DFT-r2SCAN predicts that SnSiO4 in P-3m1 has a cell volume per atom of 22 Å³/atom.